Simulation summary

rocksalt chromium(III) nitride (Fm-3m) by PBEsol (remark: not the ground state) → D_calc 6.585 g/cm3, average nearest-neighbor distance ⟨dNN⟩ 2.027 Å, lattice constant a 4.053 Å, mean Cr-site bond distance (CN = 6) 2.027 Å [experiment: density 6.12 g/cm³ (fcc), a = 4.15 Å (fcc)]
In2AlP2As (P3m1) by PW91 → theoretical direct band gap 0.773 eV